First-principles data

Li$_{2}$PuAu$_{2}$Sb$_{2}$ [R$\bar{3}$m]
functional: DFT (r2SCAN)
unsigned on-site spin magnetic moment (Pu, w/ SOC): 4.95 μB

Sc$_{3}$MgN [Pm$\bar{3}$m]
functional: DFT (r2SCAN)
ε″ (interband, 0.5 eV): 30
ε″ (interband, 0.75 eV): 23
ε″ (interband, 1 eV): 16
ε″ (interband, 1.25 eV): 16
ε″ (interband, 1.5 eV): 22
ε″ (interband, 2 eV): 16

BaMnO(BO$_{3}$) [Pnma]
functional: hybrid DFT (HSE06)
calculated direct gap E$_{g}$^dir: 3.43 eV

La$_{2}$RhAu [R$\bar{3}$m]
functional: DFT (r2SCAN)
plasma energy ħω_p: 3.67 eV
root-mean-square Fermi velocity: 5.43 ×10⁵ m/s
electrical resistivity times electron MFP: 21.2 ×10⁻¹⁶ Ω m²
minimum unscreened plasma frequency: 3.37 eV
ħω_p (max): 4.20 eV
best-axis ρλ: 16.3 ×10⁻¹⁶ Ω m²

C$_{20}$H$_{13}$N$_{3}$OS [P$\bar{1}$]
functional: r²SCAN+rVV10
E(VB) − E(VB−1): 0.00 eV

RbBiAuCl$_{6}$ [C2]
functional: hybrid DFT (HSE06)
calculated direct gap E$_{g}$^dir: 1.83 eV
bandgap calculated with spin–orbit coupling (SOC): 1.70 eV

La2SiO4(CN2) [P21/c]
functional: DFT (r2SCAN)
calculated slope of the minimum direct gap vs. ln(V/V$_{0}$): -3.59 eV
modulus of hydrostatic compression: 93.0 GPa

C$_{12}$H$_{14}$N$_{4}$NiO$_{6}$ [P$\bar{1}$]
functional: hybrid DFT (HSE06)
calculated bandgap energy: 3.4 eV